DFT results

r2SCAN with HSE06 band edges gives the V(Ge) defect in GeN4SiZn2 (P21) (atomic chemical potentials pinned by the products of host decomposition) a formation energy (charge -4, Fermi level at VBM) of 19.51 eV.

r2SCAN with HSE06 band edges predicts that Pd vacancy in Ta2Pd3Se8 (Pbam) (site 2a at 0 0 0) has a ZPL position for electron capture by a center of charge +1 of 0.68 eV, an E_rel (e⁻ capture at q = +1) of 0.31 eV, a ⟨ħω⟩ (e⁻ capture, initial q = +1) of 17 meV, a lower-bound estimate of the Huang–Rhys parameter S for electron trapping in charge state +1 of 17.7, a classical ΔE_b for nonradiative electron capture at charge +1 of 0.11 eV and an emission peak energy for radiative electron capture in charge state +1 of 0.37 eV.

r2SCAN with HSE06 band edges gives Sr2Ge3O8 (C2/m) a Fermi-level limit for hole doping measured upward from the top of the valence band of 1.52 eV and an n-type doping limit (E_CBM − E_F) of 0.43 eV.

r2SCAN with HSE06 band edges gives the Si(Mg) defect in diopside (calcium magnesium disilicate) (C2/c) (remark: further charges may be stable) a FWHM at 300 K of the luminescence from hole capture by a centre of charge 0 of 0.89 eV.